- Mg₅Ni₃Sb in P1: r2SCAN meta-GGA width of the central 80% of the occupied Ni d states 1.96 eV